Simulation summary

Task: estimate the ωB97X-D3(BJ) result for gaseous NCl3⁻ (doublet, much stretched, anion of: nitrogen trichloride).
Answer: N Hirshfeld charge -0.13 e, least positive chlorine partial atomic charge (Hirshfeld) -0.71 e, Hirshfeld charge of the most positive chlorine atom -0.08 e, Hirshfeld spin density on N 0.63, lowest Hirshfeld spin population among the chlorine atoms 0.09 and maximum Hirshfeld atomic spin population for Cl 0.20

Task: estimate the r²SCAN result for a Zn-on-Ga antisite defect in IGZO in P2/m, No. 10 (ordered cations, spin moment of 1 μB in the 0 charge state and 0 μB in the -1 charge state) (remark: this method missed its lab check).
Answer: (-1/0) CTL above the VBM 0.21 eV and (-1/0) CTL below the CBM 1.58 eV

Task: estimate the HSE06 on r²SCAN geometries result for an O atom (bonded to 3 Ga; 3.02 Å from the defect) at an O vacancy holding one H (charge +1; as H on metal; the missing O was bonded to 1 In and 2 Ga; nearest metals Ga at 1.9 Å, Ga at 2.0 Å, In at 2.3 Å, In at 3.3 Å and Ga at 3.5 Å) in In-Ga-O in the amorphous phase (In:Ga at. ratio 1:2) (remark: such values missed their lab check; a learned potential made the glass).
Answer: ¹⁷O quadrupole coupling C_Q (eQV_zz/h) 6.52 MHz

Task: estimate the optB88-vdW//rev-vdW-DF2 result for the reaction Ti(N(CH3)2)CpN* → TiCpN* + N(CH3)2* on N/Ti-terminated TiN(100) (remark: this method puts whole depositions too far uphill).
Answer: Δ_rE for separately adsorbed species 1.35 eV

Task: estimate the r²SCAN + Boltzmann transport with a constant mean free path result for SrMgIn₃ in I-4m2, No. 119 (cell and coordinates from the r²SCAN meta-GGA) (remark: not checked against measurements).
Answer: transverse ordinary magnetoresistance Δρ/ρ_0 (three-axis mean, B × mean free path = 100 T·nm) 1.0 %, transverse ordinary magnetoresistance Δρ/ρ_0 (three-axis mean, B × mean free path = 1000 T·nm) 33 %, longitudinal Lorentz-force magnetoresistance Δρ/ρ_0 (three-axis mean, B × mean free path = 100 T nm) 0.28 % and longitudinal Lorentz-force magnetoresistance Δρ/ρ_0 (three-axis mean, B × mean free path = 1000 T nm) 9.0 %

Q: What does ωB97M-V//ωB97X-D3(BJ) give for gaseous AlClI (name: chloroiodoaluminium)?
A: The ionization energy (adiabatic) is 7.41 eV.

Q: What does TASK on r²SCAN geometries give for the anti-phase boundary on the (110) plane in gallium phosphide in F-43m, No. 216 (after in-plane rigid-body translation from the ideal structure, 3% tensile strain normal to the plane, including work against the constant stress, fault spacing 30 Å) (remark: not checked against measurements)?
A: The calculated narrowing of the energy gap E_g is 0.510 eV, the ΔE_VBM (E_VBM minus that of the perfect crystal) is 0.373 eV and the CBM shift relative to the perfect crystal is -0.137 eV.

Q: What does r²SCAN give for the Zr–vacancy pair moving on the Ag sublattice in face-centered cubic silver (path: the lowest for long-range travel)?
A: The barrier height for migration is 0.65 eV.

Task: estimate the optB88-vdW//rev-vdW-DF2 result for the reaction BBB* → B2* + B* on Al-terminated Al3Ti(110) (remark: not checked against measurements; the surface itself rearranges).
Answer: Δ_rE for separately adsorbed species 0.71 eV

Task: estimate the rev-vdW-DF2 with HSE06 band edges result for P on the O site in anatase titanium dioxide (each chemical potential set to the energy per atom of the pure element) (remark: an unsure finite-size correction; not checked against measurements).
Answer: midgap formation energy -3.01 eV and preferred defect charge q with the electron chemical potential at mid-gap 7 e

Q: What does transition-state theory on rev-vdW-DF2//r²SCAN+rVV10 give for Si2H6 adsorbed on Si₀.₅Ge₀.₅(100)-(2×1):H (1 H per dimer atom) (supercell area of 1.22 nm²) (remark: not checked against measurements; one random arrangement of the alloy)?
A: The decadic logarithm of the molecular desorption rate constant in s⁻¹ at 150 °C is 12.7.

Q: What does r²SCAN+rVV10 give for the reaction [C2H4O]H* + MoO2Cl2 → [C2H4O]MoO2Cl* + HCl at a full inhibitor layer of ethanol (bound by EtOH → C2H5O* + ½ H2; 4.2 per nm²) on bare Pt(111) (1.67 nm² cell) (remark: not checked against measurements; the reference layer relaxed to a lower form; the separated products may be too high)?
A: The reaction energy from the separated reactants to the separated products is -0.37 eV.

Q: What does PBE0-D3(BJ)//ωB97X-D3(BJ) give for the gas-phase dissociative electron attachment e⁻ + ZnCpMe → ZnCp + CH3⁻ (remark: not checked against measurements)?
A: The thermochemical threshold E_th(0 K) is 3.04 eV.

Task: estimate the rev-vdW-DF2 result for the band of the N-H stretch of hydrogen-bonded NH bonded to three Al (one mode per cell) at the reacting site after the step N-H* + Hf(NEtMe)4 → N-Hf(NEtMe)3* + HNEtMe on NH₂/H-terminated AlN(10-10) (one NH₂ on each surface Al, one H on each surface N) (simulation cell of 0.9 nm²) (remark: not checked against measurements; the product may have lower forms).
Answer: out-of-plane IR intensity per cell 22 km/mol

Q: What does r²SCAN give for Al on Si's site next to a vacancy of Si in diamond cubic Si in Fd-3m (in the lowest form on its migration path) (remark: this method missed its lab check)?
A: The V_rel (q = 0) is -19.9 Å3.

Task: estimate the ωB97M-V//ωB97X-D3(BJ) result for the reactant complex of the gas-phase ligand exchange Ir(EtCp)(chd) + AlH3 → IrH(chd) + AlH2(EtCp) (singlet; chd: 1,3-cyclohexadiene) (remark: not checked against measurements).
Answer: H − H(separated reactants) at 298 K -52.9 kJ/mol

Q: What does rev-vdW-DF2 give for an adlayer of AlCl on Mo(111) (1.2 nm² cell)?
A: The WF at 9.2 per nm² is 5.40 eV, the mean net charge per adsorbate from Bader analysis, coverage 9.2 per nm² is 0.36 e, the WF at 10.8 per nm² is 5.60 eV, the mean net charge per adsorbate from Bader analysis, coverage 10.8 per nm² is 0.35 e, the WF at 11.6 per nm² is 5.69 eV and the mean net charge per adsorbate from Bader analysis, coverage 11.6 per nm² is 0.37 e.

Q: What does rev-vdW-DF2 give for NH₃ adsorbed on Ni-terminated δ-Ni₂Si(100) (axes b < a < c) (A = 1.05 nm²) (remark: not checked against measurements)?
A: The integral adsorption energy per adsorbate at 6.7 nm⁻² (negative if bound) is -0.66 eV.

Q: What does a collision-limit estimate on ωB97M(2)//PBE0-D3(BJ) give for the gas-phase reaction Cu(hfac)2(NH2Me) → Cu(hfac)2 + MeNH2 (hfac: hexafluoroacetylacetonato) (remark: not checked against measurements)?
A: The log10 of the upper-bound first-order rate constant (s⁻¹) in the high-pressure limit at 200 °C is 9.2, the log10 of the upper-bound first-order rate constant (s⁻¹) in the high-pressure limit at 300 °C is 10.7 and the log10 of the upper-bound first-order rate constant (s⁻¹) in the high-pressure limit at 400 °C is 11.7.

Q: What does r²SCAN on HSE06 geometries give for a complex of a C interstitial and a C interstitial in cubic diamond (carbon) (charge +1, spin 1/2, about C2h symmetry, nucleus: C with 4 C at 1.41 to 1.60 Å, 1.98 Å from the atom with the most spin, mean of 2 alike)?
A: The atomic spin population (Voronoi partitioning) is 0.021 electrons.

Q: What does HISS give for Ni on the Si site in 4H-silicon carbide (Si(h) site, total magnetization 1 μ_B (q = +1) and 2 μ_B (q = 0))?
A: The mass-weighted atomic displacement between the relaxed +1 and 0 charge states is 0.82 amu^½ Å and the largest atom displacement on changing charge state, +1/0 is 0.06 Å.

Task: estimate the ωB97M-V//ωB97X-D3(BJ) result for the gas-phase dissociation RhMeF2⁻ → RhMeF + F⁻ (remark: not checked against measurements).
Answer: D(0 K) 3.39 eV

Task: estimate the B2GP-PLYP-D3(BJ)//ωB97X-D3(BJ) result for the gas-phase dissociative ionization e⁻ + Ru(MeCp)H → Ru(MeCp) + H⁺ + 2 e⁻ (remark: not checked against measurements).
Answer: thermochemical threshold E_th(0 K) 16.78 eV

Q: What does r²SCAN give for GaAs (F-43m) with Si on 3.12% of the Ga sites (6.9×10²⁰ cm⁻³) (periodic array of neutral dopants, at the undoped r2SCAN lattice) (remark: not checked against measurements; rough, as the carriers share unlike valleys)?
A: The calculated bandgap variation arising from impurity-induced lattice strain alone is -0.026 eV.

Task: estimate the r²SCAN with semicore states result for an O atom (bonded to 1 Ga and 2 Zn at 1.80 to 1.93 Å) in Ga-Zn-O in the amorphous phase (Ga:Zn at. ratio 1:2) (pristine, quenched model 1) (remark: such values missed their lab check; a learned potential made the glass).
Answer: ¹⁷O quadrupole coupling C_Q (eQV_zz/h) 5.17 MHz

Task: estimate the rev-vdW-DF2 with spin-orbit coupling result for a vertical heterostructure of bottom MoS₂ (AbA), middle WS₂ (BaB) and top WS₂ (AcA) monolayers (registry given bottom first, anions in caps, strained to a shared lattice constant a) (remark: not checked against measurements).
Answer: VB edge position at Γ relative to E_vac on the upper side -5.494 eV, VBM weight on layer 1 from the bottom 12 %, VBM weight on layer 2 from the bottom 58 %, VBM weight on layer 3 from the bottom 30 %, CBM energy at the K point referenced to the top-surface vacuum level -4.462 eV and projected weight of the lowest-energy conduction band state on layer 1 from the bottom 100 %

Task: estimate the binary-encounter-Bethe (BEB) theory on Hartree-Fock orbitals with an ωB97M-V threshold result for gaseous MoFCl2 (name: dichlorofluoromolybdenum) (remark: not checked against measurements; Hartree-Fock's electronic state may differ from DFT's).
Answer: total electron-impact ionization cross section at 10 eV 0.0319 Å², total electron-impact ionization cross section at 12 eV 0.163 Å², total electron-impact ionization cross section at 15 eV 1.02 Å², total electron-impact ionization cross section at 20 eV 3.47 Å², total electron-impact ionization cross section at 30 eV 6.96 Å² and total electron-impact ionization cross section at 50 eV 9.94 Å²

Q: What does B2GP-PLYP-D3(BJ)//ωB97X-D3(BJ) give for the gas-phase dissociative ionization e⁻ + CuCp(PH3) → Cu(PH3) + Cp⁺ + 2 e⁻ (remark: not checked against measurements)?
A: The thermochemical threshold E_th(0 K) is 12.00 eV.

Q: What does ωB97M-V//ωB97X-D3(BJ) give for the gas-phase ligand exchange MoO2I2 + Si2H6 → MoH(O)2I + SiH3SiH2I?
A: The Eckart tunnelling factor κ at 100 °C for the highest TS is 1, the Eckart tunnelling factor κ at 200 °C for the highest TS is 1, the Eckart tunnelling factor κ at 300 °C for the highest TS is 1 and the Eckart tunnelling factor κ at 400 °C for the highest TS is 1.

Q: What does HSE give for oxygen vacancy in Pt(111)/amorphous HfO₂/Pt(111) capacitor stack (distance to the outermost electrode plane 5.6 Å, interface 1, in am-HfO₂, coordination 3 Hf, sheet density 9.9×10¹³ cm⁻²) (remark: one site in one model; only metastable here; run without spin)?
A: The charge state q(E_F = E_F,electrode) is 2 e, the change in the electrode's Bader electron count caused by the defect is 0.92 and the shortest cross-vacancy Hf-Hf distance is 3.36 Å.

Task: estimate the transition-state theory on optB88-vdW//r²SCAN+rVV10 result for the reaction O-H* + SiMe3(NMe2) → O-SiMe3* + HNMe2 (SiMe3(NMe2) = (dimethylamino)trimethylsilane) on hydroxylated monoclinic ZrO₂ (-111) surface with a bridging OH density of 4.5 nm⁻² (at a gas pressure of 10 Pa, in a 1.33 nm² simulation cell) (remark: not checked against measurements).
Answer: k_B T² d ln k_des/dT for the gaseous product at 250 °C 0.42 eV and 250 °C desorption rate constant of the gaseous product, as log10(k/s⁻¹) 12.0

Q: What does r²SCAN give for Mg on Ga's site next to interstitial H in wurtzite GaN in P63mc (in its lowest form at each charge) (remark: not checked against measurements)?
A: The minimum principal component of the elastic dipole tensor for q = 0 (positive = expansive) is 4.0 eV, the intermediate principal elastic dipole component, charge 0 (sign convention: positive = expansive) is 8.3 eV and the maximum eigenvalue of the elastic dipole tensor P_ij for q = 0 (positive = expansive) is 9.1 eV.